DFT (r2SCAN) run on Co7Mn in Fm-3m, #225, neutral missing Co atom (next to 10 Co and 2 Mn), 32-atom cell finished: average displacement of first-nearest-neighbor atoms away from the defect site = -0.027 Å, largest host-atom relaxation distance = 0.106 Å
DFT-PBEsol run on BaAl2Sn2 in I4/mmm, neutral Ba vacancy, 25-atom cell (remark: doubtful: the result may have an error that comes from the set-up or the analysis) finished: average displacement of first-nearest-neighbor atoms away from the defect site = -0.012 Å
DFT (r2SCAN) run on La9In3C2 in P-3m1, neutral In vacancy (site 2 of 2), 28-atom cell finished: average displacement of first-nearest-neighbor atoms away from the defect site = 0.037 Å, largest host-atom relaxation distance = 0.876 Å
DFT (r2SCAN) run on Ga7AsSb6 in Imm2, #44, neutral missing Ga atom (site 1 of 4), 28-atom cell finished: average displacement of first-nearest-neighbor atoms away from the defect site = -0.275 Å, largest host-atom relaxation distance = 0.467 Å
DFT-PBEsol run on NiCdRb2F6 in Fm-3m, #225, neutral missing Ni atom, 40-atom cell (remark: not the ground state) finished: average displacement of first-nearest-neighbor atoms away from the defect site = 0.195 Å, largest host-atom relaxation distance = 0.195 Å
DFT (r2SCAN) run on Cu7Au in Fm-3m, #225, neutral antisite Au on the Cu sublattice (next to 12 Cu), 32-atom cell finished: average displacement of first-nearest-neighbor atoms away from the defect site = 0.063 Å, largest host-atom relaxation distance = 0.063 Å
DFT (r2SCAN) run on Ru7Lu4Ge6 in Im-3m, #229, neutral antisite Ru on the Lu sublattice, 34-atom cell finished: average displacement of first-nearest-neighbor atoms away from the defect site = -0.095 Å, largest host-atom relaxation distance = 0.166 Å
DFT (r2SCAN) run on Al3InAsSb3 in Pm, #6, neutral missing In atom, 32-atom cell finished: average displacement of first-nearest-neighbor atoms away from the defect site = -0.325 Å, largest host-atom relaxation distance = 0.529 Å
DFT (r2SCAN) run on In4Ir2Y3 in P-6, #174, neutral antisite Ir on the Y sublattice, 27-atom cell finished: average displacement of first-nearest-neighbor atoms away from the defect site = -0.109 Å, largest host-atom relaxation distance = 0.592 Å
DFT (r2SCAN) run on NiPd4La2Sb3 in P-4m2, #115, neutral antisite Ni on the Sb sublattice (5-fold site), 30-atom cell finished: average displacement of first-nearest-neighbor atoms away from the defect site = -0.176 Å, largest host-atom relaxation distance = 0.247 Å
DFT (r2SCAN) run on Pt4Ti4GeSi3 in R3m, #160, neutral antisite Pt on the Ti sublattice (site 1 of 4), 36-atom cell finished: average displacement of first-nearest-neighbor atoms away from the defect site = 0.047 Å, largest host-atom relaxation distance = 0.290 Å
DFT (r2SCAN) run on NiCo2Fe4Mn in I4/mmm, #139, neutral antisite Mn on the Ni sublattice, 32-atom cell finished: average displacement of first-nearest-neighbor atoms away from the defect site = 0.020 Å, largest host-atom relaxation distance = 0.028 Å
DFT (r2SCAN) run on CuAu2Pd5 in Pbam, #55, neutral missing Pd atom (site 3 of 3), 32-atom cell finished: average displacement of first-nearest-neighbor atoms away from the defect site = -0.036 Å, largest host-atom relaxation distance = 0.111 Å
DFT (r2SCAN) run on Pt7Rh2La3 in C2/m, #12, neutral missing Pt atom (7-fold site), 36-atom cell finished: average displacement of first-nearest-neighbor atoms away from the defect site = -0.075 Å, largest host-atom relaxation distance = 0.246 Å
DFT (r2SCAN) run on Ti2Te3 in R-3, #148, neutral missing Ti atom (8-fold site), 30-atom cell finished: average displacement of first-nearest-neighbor atoms away from the defect site = 0.025 Å, largest host-atom relaxation distance = 0.112 Å
DFT (r2SCAN) run on Ba3CaFe2O9 in P-3m1, neutral Ca-on-Ba antisite (site 1 of 2), 30-atom cell finished: average displacement of first-nearest-neighbor atoms away from the defect site = -0.016 Å, largest host-atom relaxation distance = 0.255 Å
DFT (r2SCAN) run on La4BiAs2Se in P2/m, neutral As vacancy (site 1 of 2), 32-atom cell finished: average displacement of first-nearest-neighbor atoms away from the defect site = 0.107 Å, largest host-atom relaxation distance = 0.117 Å
DFT-PBEsol run on Ba2CaUO6 in P21/c, neutral Ba-on-U antisite, 40-atom cell finished: average displacement of first-nearest-neighbor atoms away from the defect site = 0.196 Å, largest host-atom relaxation distance = 0.258 Å
DFT (r2SCAN) run on Pt2WMg in P4/mmm, #123, neutral missing Mg atom, 32-atom cell finished: average displacement of first-nearest-neighbor atoms away from the defect site = -0.066 Å, largest host-atom relaxation distance = 0.268 Å
DFT (r2SCAN) run on MgCaSrPSb in Cc, #9, neutral antisite Mg on the Sr sublattice, 30-atom cell finished: average displacement of first-nearest-neighbor atoms away from the defect site = -0.097 Å, largest host-atom relaxation distance = 0.273 Å
DFT (r2SCAN) run on PtSbS in P2_13, #198, neutral missing Sb atom, 24-atom cell finished: average displacement of first-nearest-neighbor atoms away from the defect site = 0.076 Å, largest host-atom relaxation distance = 0.094 Å
DFT (r2SCAN) run on ZnHg3S4 in P-43m, #215, neutral missing Zn atom, 32-atom cell finished: average displacement of first-nearest-neighbor atoms away from the defect site = -0.075 Å, largest host-atom relaxation distance = 0.126 Å
DFT-PBEsol run on Au6ZnGa in C2/m, neutral Au vacancy (next to 8 Au, 2 Ga and 2 Zn), 32-atom cell finished: average displacement of first-nearest-neighbor atoms away from the defect site = -0.070 Å, largest host-atom relaxation distance = 0.118 Å
DFT (r2SCAN) run on PtNb6Ge in Pm-3, #200, neutral antisite Nb on the Pt sublattice, 32-atom cell finished: average displacement of first-nearest-neighbor atoms away from the defect site = 0.009 Å, largest host-atom relaxation distance = 0.020 Å